First-principles data

Meep, on r²SCAN+rVV10 predicts that Al5Se8 (space group R-3m) has a dense L/S contrast of the mask of 97.6 % and a best focus (BF) difference between two pitches on the photomask of 5.9 nm. r²SCAN+rVV10 gives a (110)-oriented CsPbF3 surface (space group #99) (remark: perhaps lowered by a distortion) a γ_surf of 0.2 J/m².